DFT results

Crystal & Space group & Functional & Resistivity times mean free path along worst axis [×10⁻¹⁶ Ω m²] \\
\hline
MgPd6Au2 & C2/m & r²SCAN & 18.8 \\